Computed values

[r2SCAN+rVV10] OH-terminated α-cristobalite SiO2(101) bearing 4.9 single Si–OH groups per square nanometer, O atom (in C7H9MgO3; bonded to 2 O) of the adsorbed product of the step O-Mg(EtCp)* + O3 → O-Mg(EtCpO3)* (earlier: Mg(EtCp)2 binds at O-H and loses EtCp as EtCpH), coverage 0.61 per nm² (remark: the product may have lower forms): shortest O–O bond length = 1.44 Å, largest bond length d(O–O) = 1.45 Å, height above the topmost non-hydrogen atom of the adsorbate-free surface = 4.0 Å